Computed values

## CH3NH2* dissociation to CH3* + NH2* on RuAl(100)-Al
rev-vdW-DF2 results
remark: not checked against measurements; the program warned about an electronic state
reaction energy E_rxn, non-interacting separate adsorbates: -0.91 eV

## clean TiSi2(001) with the C54 structure, reaction HfCp2Me2 → C12H15Hf* + H* (by C-H scission; HfCp2Me2 = bis(cyclopentadienyl)dimethylhafnium), 1.57 nm² supercell
r2SCAN+rVV10 results
remark: this method missed its lab check on barriers; the slab has a lower form
transition-state level, with the zero of energy at the separated reactants: -0.81 eV
maximum barrier from a local minimum on the reaction path: 0.89 eV

## gas-phase dissociative ionization e⁻ + InCl(OtBu) → In(OtBu)⁺ + Cl + 2 e⁻
PBE0-D3(BJ)//ωB97X-D3(BJ) results
remark: not checked against measurements
E_th (thermochemical, 0 K): 10.14 eV

## sublimation 1/2 Zn2(C7H16NO)2(Et)2(s) → ZnC9H21NO(g) (C7H16NO has SMILES CN(C)CCC(C)(C)[O-]), molecular solid, space group: P21/c, formula units per primitive cell: 2
r2SCAN+rVV10//rev-vdW-DF2 results
remark: the same calculation in rev-vdW-DF2 missed its lab check on differences between like compounds
ΔE_sub (static, no vibrations): 162.3 kJ mol⁻¹
enthalpy of sublimation at 298 K: 158.4 kJ mol⁻¹

## As(NMe2)3 adsorbed on α-cristobalite SiO2(101) with 4.9 single silanols per nm², molecular adsorbate, areal density 0.61 nm⁻²
rev-vdW-DF2//r2SCAN+rVV10 results
remark: the same calculation in r2SCAN+rVV10 missed its lab check
E_slab+ads − E_slab − E_ads,free: -0.91 eV

## Mo(321) with adsorbed SiHSiH
RPBE//rev-vdW-DF2 results
remark: the same calculation in rev-vdW-DF2 missed its lab check
formation energy relative to SiH4(g) and H2(g): -2.82 eV

## bilayer of H-WSTe (Te-W-S from the bottom) on WSe2 in AbA BcB stacking, registry given bottom first, anions in caps, strained to a shared lattice constant a
DFT (LDA) results
remark: not checked against measurements
interlayer distance between facing atomic planes: 3.329 Å
electrostatic potential difference (vacuum above minus vacuum below): -1300.1 mV
ω_shear (rigid layers): 14.1 cm⁻¹
layer-breathing mode (LBM) frequency for rigid layers: 24.4 cm⁻¹

## Mn/1H-MoTe2 monolayer with one upper-face Te monovacancy (one Mn atom, no substrate)
HSE06+rVV10 on r2SCAN+rVV10 geometries results
remark: the same calculation in r2SCAN+rVV10 missed its lab check
maximum binding energy over all sites, relative to the free atom (positive = bound): 3.72 eV
energy of the most strongly bound site measured from the adatom state on the pristine sheet: -3.01 eV

## adsorbate-free Si(001)-(2x1), band of the As-H stretch of AsH2 bonded to Ge (the higher in wavenumber of 2 such; one mode per cell) at the reacting site after the step AsH3(g) → AsH2* + H* (at neighbouring atoms of two dimers in one row (bare Ge and bare Ge)), cell area 2.4 nm²
DFT-PBEsol results
remark: the product may have lower forms
harmonic vibrational wavenumber ν̃: 2071 cm⁻¹

## amorphous Ga2O3, Ga atom (bonded to 4 O; 3.87 Å from the defect) at an O vacancy (charge 0; the missing O was bonded to 4 Ga; nearest metals Ga at 1.5 Å, Ga at 1.8 Å, Ga at 2.3 Å, Ga at 2.3 Å and Ga at 3.4 Å)
DFT (r2SCAN) results
remark: not checked against measurements; a learned potential made the glass; with the core hole its sign may differ
initial-state Ga 1s core-level binding energy shift relative to the Ga average in the defect-free film: -0.34 eV
ΔE_B(Ga 1s, initial state) with respect to the same site in the defect-free cell: 0.10 eV

## gaseous AsCl2(OEt), name: dichloro(ethoxy)arsine
CCSD(T)//ωB97X-D3(BJ) results
remark: not checked against measurements; the ion is at best metastable
adiabatic ionisation energy: 9.87 eV

## (10-10)-cut slab of B4 (wurtzite, P63mc) ZnO with 6 cationic layers and vacuum on both sides, 2 by 1 cell, each surface having taken up 1 H2O for every 34 Å²
r2SCAN+rVV10 results
remark: not checked against measurements
bulk-normalized polar displacement at the slab center (component along the bulk polarization): 100 %
in-plane polar displacement of cations relative to anions at the film centre (magnitude): 0.626 Å
magnitude of the out-of-plane cation–anion polar displacement at the film center: 0.001 Å

## hexagonal BaGe3 in P63/mmc, #194, r²SCAN geometry
hybrid DFT (HSE06) results
average carrier speed at the Fermi level: 12.6 ×10⁵ m/s

## monoclinic HfO2 in P21/c, Fe on Hf's site, charge +1, spin 5/2, about C1 symmetry, nucleus: Fe with 6 O at 1.80 to 2.21 Å, part of the defect and with the most spin
r2SCAN on HSE06 geometries results
remark: transition-metal guests' couplings missed their lab check; the orbital term is left out, and may be large
⁵⁷Fe isotropic HFC constant: -9.09 MHz
axial component T of the ⁵⁷Fe hyperfine tensor (A∥ = a_iso + 2T): 2.59 MHz

## low-density a-InGaZnO4 (ρ = 5.53 g/cm³), O atom (of a hydroxyl; neighbours Ga at 1.87 Å (which has 4 O), In at 2.24 Å (6 O); H at 1.019 Å; 1.02 Å from the defect) at interstitial H (charge -1; as a hydroxyl; nearest metals Ga at 2.2 Å, Zn at 2.4 Å, In at 2.7 Å, Ga at 2.8 Å and Zn at 2.9 Å)
DFT (r2SCAN) results
remark: such values missed their lab check; a learned potential made the glass; metals trap two of the electrons, and in HSE06 such forms are almost never as stable as charge +1; includes a lasting rearrangement of the glass
C_Q(¹⁷O): 5.95 MHz
quadrupolar asymmetry: 0.24

## gas-phase reaction TiCpEt3 → TiCpEt2 + Et
ωB97M-V//PBE0-D3(BJ) results
BDE at 298 K: 202.5 kJ mol⁻¹
reaction free energy at 298 K and 1 bar: 147 kJ mol⁻¹
reaction free energy at 500 K and 1 bar: 108 kJ mol⁻¹
reaction free energy at 700 K and 1 bar: 70 kJ mol⁻¹

## gas-phase ion-pair formation e⁻ + NiCpH → NiH⁺ + Cp⁻ + e⁻
r2SCAN-D4//ωB97X-D3(BJ) results
remark: not checked against measurements
E_th (thermochemical, 0 K): 9.94 eV

## CoCl* → Co* + Cl* on Co(0001)
harmonic transition-state theory on r2SCAN+rVV10//rev-vdW-DF2 results
remark: the same calculation in rev-vdW-DF2 missed its lab check on barriers; the saddle has no imaginary mode on a rigid slab
log10 of the rate constant of the forward reaction in s⁻¹ at 200 °C: 11.4
log10 of the rate constant of the forward reaction in s⁻¹ at 300 °C: 11.5
log10 of the rate constant of the forward reaction in s⁻¹ at 400 °C: 11.6
lg(k_rev/s⁻¹) at 300 °C, site-normalised, unit coverages: 10.6

## the aqueous cleavage of the Si-F bond of SiH2(SiH3)-F (a cluster model of silicon after a halogen's etch) by water (helped by HF), 3 further explicit waters, etchant at 1 mol/L, associative path
ωB97M-V/C-PCM//B3LYP-D4 results
remark: this method missed its lab check
ΔG of the reactant complex vs. separated reactants (25 °C): 29.7 kJ mol⁻¹
free energy of the adduct intermediate relative to the isolated reactants at 25 °C: 35.5 kJ mol⁻¹
ΔG(separated reactants → TS2) for Si–F bond cleavage with 2 transfers of H at 25 °C: 67.3 kJ mol⁻¹
Gibbs free energy of the product complex relative to the separated reactants at 25 °C: 51.8 kJ mol⁻¹

## lithium–silicon neutral-atom pair in isolation, lowest potential curve found, separated-atom asymptote set to zero
scalar-relativistic ωB97M-V results
remark: not checked against measurements
interaction potential at an internuclear distance of 2 Å: -1.274 eV

## an O vacancy near the interface of SiO2 on the polar faces of 4H-SiC, 0.9 Å into the amorphous SiO2 from interface 1, the Si face, (0001), of 4H-SiC against SiO2, total charge 0, reaction: Si-Si + H2 → Si-H + H-Si
RPBE results
remark: one path at one site in one model; may include a change elsewhere in the stack; not checked against measurements
IS energy referenced to the separated reactants, neutral site and gas-phase H2: 1.17 eV
TS energy referenced to the separated reactants, neutral site and gas-phase H2: 2.59 eV
E_FS relative to neutral site + H2(g): 0.47 eV

## α-Al2O3, F_O-Va_Al, charge -2, atom: F with 3 Al at 1.87 to 2.09 Å, part of the defect
r2SCAN ΔSCF results
remark: such values missed their lab check, which had only other elements
F 1s BE shift referenced to the fluorine-on-oxygen defect with charge +1: -1.37 eV
F 1s initial-state CLS vs. F_O (q = +1): -1.59 eV
final-state relaxation contribution to the F 1s BE shift (reference: F on the O sublattice at charge +1): 0.22 eV

## S at the Σ11 (113)[1-10] symmetric tilt grain boundary of fcc Ir, one solute per 0.86 nm² of boundary area
RPBE results
remark: only its sign in r2SCAN was checked against measurements
Δ(2γ_int) per solute atom in the Rice-Wang model, solute at its most stable site on either fracture surface (negative = embrittling): -3.83 eV

## Ge–H bond scission by HF2⁻(aq) in the GeH(GeH3)2-H cluster model of germanium, 4 additional explicit water molecules, 1 M etchant, direct pathway without adduct formation
ωB97M-V/C-PCM//B3LYP-D4 results
remark: this method missed its lab check; ωB97M-V's barriers for Ge and SiGe are far above those from measured etch rates
overall free-energy barrier ΔG‡ (25 °C, largest climb from the reactants or any earlier minimum): 143.0 kJ mol⁻¹
decadic logarithm of the Eyring–Polanyi rate per bond in s⁻¹ at 25 °C with etchant at 1 mol dm⁻³: -12.3

## amorphous SiO2 with one OH group to six Si (modelled as Si36O75H6), one Kr atom, at one cell's bottleneck, in a ring of 9 Si and 9 O atoms, centred 2.09 Å from the nearest atom of the undisturbed glass, closest contact Kr to O 2.74 Å
transition-state theory on r2SCAN+rVV10 results
remark: not checked against measurements; the glass is a bond-switching model; may hold only below about 10^5 Pa; uncertain by an order of magnitude or more; a real film may be far more permeable
log₁₀[P/(mol m⁻¹ s⁻¹ Pa⁻¹)] (that cell, dilute gas, 25 °C): -45.2

## O at the Σ11 (113)[1-10] symmetric tilt grain boundary in fcc Cu, interstitial impurity, 1.18 impurity atoms per nm²
LAK + Landauer transport results
remark: the same calculation in r2SCAN missed its lab check on pure metals' clean boundaries; may not be converged
solute-induced increase in specific grain boundary resistance: 0.108 fΩ m²
RA product: 0.175 fΩ m²
⟨R⟩, average electron reflection probability: 16.6 %
Landauer conductance per unit area: 0.9441 ×10¹⁵ S/m²

## amorphous indium-zinc oxide (1:3 In:Zn), O atom (bonded to 4 Zn at 1.94 to 2.32 Å), quenched, defect-free, sample ID 4
HSE06 on r2SCAN geometries results
remark: such values missed their lab check; a learned potential made the glass
C_Q(¹⁷O): -2.17 MHz

## orthorhombic HfAl in Cmcm, #63, random substitution of hafnium by aluminum, Hf-site fraction 12%, overall site fraction 6.2/100, no phonons, direction-averaged
PBEsol + Kubo-Greenwood results
remark: not checked against measurements
residual resistivity ρ_0: 120 micro-ohm cm
concentration-normalised residual resistivity of the defects: 19 μΩ cm per % of sites

## wurtzite AlN with Zn on 16.7% of the cation sites and Zr on 16.7% of the cation sites, (0001) film at +2% biaxial strain, one quasi-random Al32Zn8Zr8N48 cell
r2SCAN+rVV10 results
Q_Bader(Al), mean: 2.49 e
Q_Bader(Zn), mean: 1.09 e
Q_Bader(Zr), mean: 2.31 e
Q_Bader(N), mean: -2.23 e

## intermediate 1 in the scission of the Si-O bond of SiO2 (cluster model Si(OH)2F-OSiH3) by H2SO4 in an aqueous medium, 3 further explicit waters, etchant at 1 mol/L, its parts already together, associative path; at this point: adduct
ωB97M-V/SMD//B3LYP-D4 results
Si–O(leaving group) Wiberg bond index: 0.71
partial charge on the central Si from IAO population analysis: 1.94 e
IAO atomic charge on the departing O atom: -1.02 e

## perovskite-structured PbTiO3, P4mm, stress-free, axes a_pc ≤ b_pc ≤ c_pc
PBEsol on r2SCAN+rVV10 geometries results
remark: this method missed its lab check; functionals give different forms of the perovskite cell
electronic dielectric constant along a: 7.26
bb component of the electronic dielectric tensor: 7.26
clamped-ion dielectric constant in the c direction: 6.70

## cubic ZrN in Fm-3m, #225, free-standing (111) nanofilm (thickness 0.66 nm), 5 atomic layers, Zr-terminated on both sides, T = 300 K, transport along [10-1], projected onto atomic spheres
DFT (r2SCAN) results
remark: magnetic here, unlike the bulk, perhaps spuriously
proportion of the total ballistic conductance G_bal in atomic plane 1 from the top (a plane of zirconium): 38.5 %
proportion of the total ballistic conductance G_bal in atomic plane 2 from the top (a plane of nitrogen): 4.7 %
proportion of the total ballistic conductance G_bal in atomic plane 3 from the top (a plane of zirconium): 13.7 %